r²SCAN run on SnIrNiLaP in P4/nmm finished: P 3p PDOS per atom integrated over occupied states = 3.5, mean energy of the filled phosphorus 3p states measured from the Fermi level = -5.15 eV
r²SCAN run on Al2PdTi3C in Fd-3m finished: Ti 3d PDOS per atom integrated over occupied states = 2.8, mean energy of the filled titanium 3d states measured from the Fermi level = -1.80 eV, Pd 4d PDOS per atom integrated over occupied states = 9.3, mean energy of the filled palladium 4d states measured from the Fermi level = -4.20 eV, Al 3p PDOS per atom integrated over occupied states = 2.4, mean energy of the filled aluminum 3p states measured from the Fermi level = -2.94 eV
r²SCAN+rVV10 run on In2ZnTeSe3 in P1 finished: Zn 3d PDOS per atom integrated over occupied states = 10, occupied Zn 3d band centre relative to the VBM = -6.65 eV, In 5s PDOS per atom integrated over occupied states = 1.0, occupied In 5s band centre relative to the VBM = -6.04 eV, In 5p PDOS per atom integrated over occupied states = 1.6, Te 5s PDOS per atom integrated over occupied states = 1.8
r²SCAN+U run on UGa2Br6 in P2_1/c finished: Ga 4s PDOS per atom integrated over occupied states = 2.0, occupied Ga 4s band centre relative to the VBM = -2.79 eV, Ga 4p PDOS per atom integrated over occupied states = 0.9, U 6d PDOS per atom integrated over occupied states = 2.2, U 5f PDOS per atom integrated over occupied states = 2.8, occupied U 5f band centre relative to the VBM = -0.80 eV